First-principles data

According to r²SCAN, NbHfCN (space group R3m) has an orbital-resolved DOS at E_F for Hf 5d (eV⁻¹ per Hf atom) of 0.22, an orbital-resolved DOS at E_F for Nb 4d (eV⁻¹ per Nb atom) of 0.81, an orbital-resolved DOS at E_F for C 2p (eV⁻¹ per C atom) of 0.12 and an orbital-resolved DOS at E_F for N 2p (eV⁻¹ per N atom) of 0.14.

At the r²SCAN level, Ni14FeSb (space group P4/mmm) shows an orbital-resolved DOS at E_F for Fe 3d (eV⁻¹ per Fe atom) of 0.45, an orbital-resolved DOS at E_F for Ni 3d (eV⁻¹ per Ni atom) of 1.23, an orbital-resolved DOS at E_F for Sb 5s (eV⁻¹ per Sb atom) of 0.065 and an orbital-resolved DOS at E_F for Sb 5p (eV⁻¹ per Sb atom) of 0.22.

According to r²SCAN, Co3Hf2Mg (space group P4/mmm) has an orbital-resolved DOS at E_F for Hf 5d (eV⁻¹ per Hf atom) of 0.54 and an orbital-resolved DOS at E_F for Co 3d (eV⁻¹ per Co atom) of 0.36.

According to r²SCAN, LaMg4Ge2 (space group P42/mnm) has an orbital-resolved DOS at E_F for La 5d (eV⁻¹ per La atom) of 0.87, an orbital-resolved DOS at E_F for La 4f (eV⁻¹ per La atom) of 0.078, an orbital-resolved DOS at E_F for Ge 4s (eV⁻¹ per Ge atom) of 0.021 and an orbital-resolved DOS at E_F for Ge 4p (eV⁻¹ per Ge atom) of 0.15.

According to r²SCAN, Fe8Ta3Hf (space group R3m) has an orbital-resolved DOS at E_F for Hf 5d (eV⁻¹ per Hf atom) of 0.56, an orbital-resolved DOS at E_F for Ta 5d (eV⁻¹ per Ta atom) of 1.50 and an orbital-resolved DOS at E_F for Fe 3d (eV⁻¹ per Fe atom) of 0.56.

According to r²SCAN, Zn2Ca3Ba2 (space group Cmmm) has an orbital-resolved DOS at E_F for Ba 5d (eV⁻¹ per Ba atom) of 1.13, an orbital-resolved DOS at E_F for Ca 3d (eV⁻¹ per Ca atom) of 0.80 and an orbital-resolved DOS at E_F for Zn 3d (eV⁻¹ per Zn atom) of 0.006.

According to r²SCAN, Zn2TiZr3 (space group P4/mmm) has an orbital-resolved DOS at E_F for Zr 4d (eV⁻¹ per Zr atom) of 0.80, an orbital-resolved DOS at E_F for Ti 3d (eV⁻¹ per Ti atom) of 0.76 and an orbital-resolved DOS at E_F for Zn 3d (eV⁻¹ per Zn atom) of 0.012.

According to r²SCAN, SnRuY (space group P-62m) has an orbital-resolved DOS at E_F for Y 4d (eV⁻¹ per Y atom) of 0.44, an orbital-resolved DOS at E_F for Ru 4d (eV⁻¹ per Ru atom) of 0.85, an orbital-resolved DOS at E_F for Sn 5s (eV⁻¹ per Sn atom) of 0.034 and an orbital-resolved DOS at E_F for Sn 5p (eV⁻¹ per Sn atom) of 0.48.